First-principles data

We ran r2SCAN+rVV10 on Sr3As2 (Pnma) and found that its pressure coefficient of the band gap dE_g/dP is 45.6 meV/GPa, its calculated band gap volume deformation potential is -1.78 eV, its calculated slope of the minimum direct gap vs. ln(V/V_0) is -1.78 eV and its bulk modulus of elasticity is 39.0 GPa.
When SnVF5 (Immm) is calculated with r2SCAN+U, the pressure coefficient of the band gap dE_g/dP is -5.0 meV/GPa, the calculated band gap volume deformation potential is 0.36 eV, the calculated slope of the minimum direct gap vs. ln(V/V_0) is 0.06 eV, the normalized volume derivative of the magnetic moment, (V/M)(dM/dV) is 0.05 and the bulk modulus of elasticity is 71.7 GPa.
We ran r2SCAN+rVV10 on (H5O2)2(SO4) (P-42_1c) and found that its pressure coefficient of the band gap dE_g/dP is 161 meV/GPa, its calculated band gap volume deformation potential is -2.29 eV and its bulk modulus of elasticity is 14.2 GPa.
In the lab, LiNbO3 (R3c) shows a bulk modulus of 112 GPa. When paraelectric LiNbO3 (R-3c) is calculated with r2SCAN, the pressure coefficient of the band gap dE_g/dP is 21.5 meV/GPa, the calculated band gap volume deformation potential is -3.44 eV, the calculated slope of the minimum direct gap vs. ln(V/V_0) is -2.00 eV and the bulk modulus of elasticity is 160 GPa.